Calculated properties

MACE-MPA-0 (machine-learned potential) predicts that NiCrLa2O6 (space group Fm-3m) has a longitudinal wave velocity of the polycrystalline aggregate of 6.524 km/s, a transverse sound velocity vt of the polycrystalline aggregate of 3.285 km/s and a θD^el of 480.6 K.